First-principles data

LiSiAsSe (space group P3m1) / r2SCAN meta-GGA / energy of formation -0.63 eV/atom
La9Pt7 (space group R-3) / r2SCAN meta-GGA / energy of formation -1.11 eV/atom
Lu7Ni2Te2 (space group Imm2) / r2SCAN+rVV10 / energy of formation -0.71 eV/atom
RbYBr4 (space group Cmc21) / r2SCAN meta-GGA / energy of formation -2.10 eV/atom